Simulation summary

Task: estimate the HISS result for Ir_i in beta-silicon nitride (net spin 2 μB at charge +1 and 1 μB at charge 0) (remark: other motions may carry the capture; such barriers missed their lab check, and real ones can be far lower).
Answer: Marcus electron-capture barrier, q = +1 0.34 eV

Q: What does CCSD(T)//ωB97X-D3(BJ) give for the gas-phase dissociative electron attachment e⁻ + IMe → C4H5N2⁻ (SMILES C[N+]1=[C-][N]C=C1) + CH3 (parent molecule: 1,3-dimethylimidazol-2-ylidene) (remark: not checked against measurements)?
A: The thermodynamic threshold (T = 0 K) is 1.44 eV.

Task: estimate the ωB97M-V/SMD//B3LYP-D4 with 12 explicit outer waters and a learned potential's vibrations result for the aqueous conversion of [Ge(C2H5O2)(OH)3] (tetrahedral, singlet, ligand bound by 1 alcohol O, protonated at alcohol O) to [Ge(C2H5O2)(OH)3(H2O)] (trigonal bipyramidal, singlet, ligand bound by 1 alcohol O, protonated at alcohol O) (balanced by liquid water; ligand, in any protonation state: ethylene glycol) (remark: not checked against measurements; unsure by about 10 kJ/mol).
Answer: standard-state Gibbs free energy change (25 °C) 11.0 kJ mol⁻¹

Q: What does DD-PBE0 on r2SCAN geometries give for an extra Ru atom in amorphous SiOCN with 11% H (mean over cells' lowest sites) (remark: not checked against measurements; the glass is a bond-switching model; this method may prefer other sites)?
A: The double donor level (2+/+) above E_v is 2.20 eV and the donor level (+/0) above E_v is 2.94 eV.

Task: estimate the r2SCAN+rVV10 result for one Ni atom on free-standing monolayer 1H-MoSe2 with one Se vacancy in the upper face (remark: this method missed its lab check).
Answer: binding energy at the global-minimum site with respect to the free atom, positive if bound 4.27 eV, saddle-point energy for passing through, measured from the free-atom limit -1.69 eV, formation energy at the most stable site, referenced to bulk Ni 0.58 eV, transition-state energy for passing through the sheet, relative to bulk Ni 3.16 eV, energy change from an adatom on the pristine sheet to the most stable site -1.42 eV and transition-state energy of through-layer migration, adatom on the pristine layer as reference 1.16 eV

Q: What does r2SCAN+rVV10 give for silicon-doped ZrO2, antipolar orthorhombic phase (Pbca), dopant concentration 12.5% of cation sites (stress-free, one quasi-random Zr28Si4O64 cell) (remark: not checked against measurements; the monoclinic phase is strongly distorted; a more distorted form of the stress-free monoclinic phase is lower)?
A: The ΔE relative to the monoclinic phase is 68.5 meV per formula unit.

Task: estimate the r2SCAN molecular dynamics result for the recoil ejection of TiO from the surface of clean TiN(100) surface after addition of 1.4 O/nm² (kick along the outward normal to the group TiO as a whole, which has 5 Ti-N bonds to the surface and whose Ti lies 1.66 Å below the highest atom, 0.71 nm² cell at 0 K, one trajectory after a recoil of 7.891 eV).
Answer: force on TiO at 167.54 fs (positive back toward the surface) 0.31 eV/Å

Q: What does LAK on r2SCAN geometries give for an In atom (neighbours O at 2.05, 2.09, 2.13, 2.16 and 2.26 Å; nearest metal Ga at 3.25 Å; 4.47 Å from the defect) at an O vacancy (charge +1; the missing O was bonded to 2 In and 1 Ga; nearest metals Ga at 1.9 Å, In at 1.9 Å, In at 2.5 Å, Zn at 3.2 Å and In at 3.5 Å) in InGaZnO4 (amorphous, low density, 5.53 g/cm³) (remark: a learned potential made the glass; this form is never the stable one in HSE06)?
A: The local s spin magnetization inside the PAW sphere is 0.002 electrons, the l = 1 projected spin population in the atom's PAW augmentation sphere is 0.003 electrons and the d contribution to the atomic spin moment inside the PAW sphere is 0.001 electrons.